DFT results

crystal & space group & case & functional & coherence fraction κ$_C$/κ$_L$ at 300 K (HSE06 phonon BTE, one element's mass changed) [%] & 4ph share of the total scattering rate of heat-carrying phonons at 300 K (HSE06 phonon BTE, mass substitution on one element) [%] & phonon mean free path at 50% cumulative lattice thermal conductivity at 300 K (BTE, HSE06, one element's mass changed) [nm] & a-axis lattice thermal conductivity at 300 K (BTE, HSE06, atomic mass of one element modified) [W/(m K)] & κ$_L$ along b at 300 K (BTE, HSE06, one element's mass modified) [W/(m K)] & κ$_{lat}$,c (300 K, BTE, HSE06, mass substitution on one element) [W/(m K)] \\
\hline
zinc-blende Ge$_{0.5}$Si$_{0.5}$ & - & temperature: 300, mass of: Si, mass: 72.6 & Boltzmann equation in the hybrid HSE06, with Si's mass set to 72.6 & 0.50 & 7.1 & 366.0 & 82.67 & 82.67 & 82.67 \\
V$_2$ZnMg$_2$O$_8$ & I$\bar{4}$ & temperature: 300, mass of: Zn, mass: 24.3 & Boltzmann equation in the hybrid HSE06, with Zn's mass set to 24.3 & 61.48 & 17.8 & 4.1 & 1.85 & 1.85 & 1.10 \\